## Y2CoAl8 [P4/mmm], wavelength: 633, thickness: 10
r²SCAN, for the best-conducting or the mean polarisation results
remark: above a zero of ε1 at 1.05 eV that is too damped to count
lowest plasmon energy for the most conductive or the average polarisation: 15.51 eV

## Ca2Al3 [R-3m], spin-orbit: if heavy
r²SCAN with the coupling to phonons results
Sommerfeld constant from r2SCAN with any spin-orbit coupling correction included: 6.49 mJ/(mol K²)

## Zn4SeS3 [Pmm2]
r²SCAN+rVV10 results
modulus of rigidity (G): 34 GPa
elastic modulus: 89 GPa

## PuNiIn5 [P4/mmm]
Meep, on r²SCAN results
contrast for dense lines and spaces on the mask: 92.4 %
two-pitch best-focus delta of the mask: 13.9 nm

## Mg3NiO4 [R-3m]
r²SCAN with the gap of HSE06, with independent particles results
film extinction coefficient at 193 nm: 0.04
193 nm refractive index (RI) of the film: 1.95

## LuYO2(O2) [Cm]
HSE results
calculated E_gap: 5.88 eV

## Sr3Ni4Cu2P6 [Immm]
r²SCAN results
density ρ: 5.41 g/cc
decomposition energy ΔE_d (compound minus competing phases): 45 meV/atom
cohesive energy per atom: 4.25 eV/atom
total density of states (TDOS) at E_F: 0.50 per eV per atom

## HfAu [P4/nmm]
the Boltzmann equation for a metal (r²SCAN, scaled by Ziman's formula, with PBEsol's spin-orbit correction) results
resistivity due to phonon scattering at 77 K, calculated with Ziman's formula: 3.60 uOhm cm

## InGa3Sb4 [P-43m]
HSE results
calculated E_gap: 0.53 eV
experimental value: Ga0.75In0.25Sb (alloy, F-43m): band gap 0.5 eV (polycrystal, 300 K, electrical and optical)

## B1 MnO, temperature: 300
HSE results
remark: without scattering by spins
lattice thermal conductivity along the most conductive direction at room temperature from the Boltzmann transport equation with HSE06: 12.82 W m-1 K-1
average lattice thermal conductivity without isotope scattering at room temperature from the Boltzmann transport equation using HSE06: 12.83 W m-1 K-1
lattice thermal conductivity along the a axis at room temperature from the Boltzmann transport equation with HSE06: 12.82 W m-1 K-1
lattice thermal conductivity along the b axis at room temperature from the Boltzmann transport equation with HSE06: 12.82 W m-1 K-1
BTE-predicted c-direction phonon thermal conductivity κ_ph at room temperature in HSE06: 12.82 W m-1 K-1
experimental value: thermal conductivity 0.1 W/(cm K), or 10 W/(m K) (single crystal, 310 K, Verneuil-grown, unannealed), thermal conductivity 11 W/(m K) (298 K)

## La2FeAlO6 [R-3], temperature: 300, mass of: Al, mass: 55.9
Boltzmann equation in r²SCAN+U, with Al's mass set to 55.9 results
remark: without scattering by spins
κ_lat,b(300 K) from r²SCAN+U BTE calculations with the mass of one atomic species changed: 3.25 W m-1 K-1
phonon thermal conductivity in the c direction at room temperature from the BTE with r2SCAN+U force constants and an artificial mass for one element: 3.94 W m-1 K-1

## Zn2TeS [Cm]
ensemble Monte Carlo (on r²SCAN's valleys corrected by HSE06) results
relative decrease in electron velocity between the peak-velocity field and twice that field: 22 %
peak drift velocity v_p of electrons: 1.56 10⁷ cm/s
field strength at which the electron drift velocity rises to 90% of its maximum: 29 kV/cm
longitudinal electron mobility (∥ E, Monte Carlo): 660 cm²/Vs
field E_p at the maximum of the electron velocity-field characteristic: 40 kV/cm
average electron energy at 100 kV/cm: 0.758 eV

## SrGa2Te4 [Cccm]
Boltzmann equation in the hybrid HSE06 results
ratio of coherences' conductivity κ_C to total lattice thermal conductivity at room temperature (Boltzmann equation, HSE06): 5.98 %
HSE06 Boltzmann-transport lattice thermal conductivity anisotropy (highest/lowest direction) at room temperature: 2.11
lattice thermal conductivity along the least conductive direction at room temperature (BTE, HSE06): 1.01 W m-1 K-1
average phonon linewidth-to-frequency ratio at room temperature from the Boltzmann transport equation with HSE06: 1.75 %
directionally averaged HSE06 κ_L at room temperature: 1.38 W m-1 K-1

## YSi2 [Cmmm], (131) surface
r²SCAN results
surface energy: 0.80 J/m2

## trirutile CuTa2O6
r²SCAN+U results
net magnetization: 0.00 Bohr magnetons per atom

## FeSi4P4 [P1]
AMSET without the carriers' screening of phonons (r²SCAN's bands fitted to HSE06's, with spin-orbit coupling) results
p-type carrier mobility at 900 K computed with AMSET: 22 cm²/Vs
maximum p-type power factor at 900 K from AMSET: 30.3 μW/(cm K²)
S (AMSET, p = 10¹⁹ cm⁻³, T = 900 K): 500 uV/K
figure of merit zT at 900 K and optimal hole doping, using an assumed value of κ_l: 1.38
AMSET-calculated p-type mobility at 900 K along the axis with the second-highest mobility: 13 cm²/Vs
hole POP scattering rate at 900 K (undoped crystal): 59.4 per ps

## Sr3WO6 [P21/c]
a calculation of effective masses (r²SCAN on HSE06's structure, without spin-orbit coupling) results
electron density-of-states effective mass: 1.12 m0
hole DOS mass: 12.32 m0
⟨m_h*⟩: 5.38 m0
smallest splitting between the lowest and next conduction bands near the conduction band minimum: 0.00 eV
electron effective mass in the lightest direction: 0.82 m0
electron effective mass in the heaviest direction: 1.80 m0

## Mg3Se2S [Cc]
HSE results
lattice thermal conductivity along the most conductive direction at room temperature from the Boltzmann transport equation with HSE06: 13.52 W m-1 K-1

## MnNi6Ge [P4/mmm]
r²SCAN results
maximum on-site magnetic moment: 3.55 μ_B
net magnetization: 0.85 T
absolute DOS spin polarization at E_F: 31 %
magnetic energy difference ΔE = E_other − E_FM (lowest-energy other order): 35 meV per magnetic atom

## KRuF6 (10-14) [R-3m]
r²SCAN results
surface energy: 0.16 J/m2

## GeSi2S6 [C2/c]
HSE results
calculated E_gap: 2.77 eV

## zinc-blende CdTe, temperature: 600, bands: hse06, carriers: electrons, doping: 19
perturbation theory (r²SCAN) results
high-frequency dielectric constant ε_∞ used in the AMSET calculation: 7.5

## CsCdIn3 (114) [I4mm]
r²SCAN+rVV10 results
surface energy: 0.55 J/m2

## Ni6SiAs (113) [P4/mmm], no spin
r²SCAN results
workfunction: 4.81 eV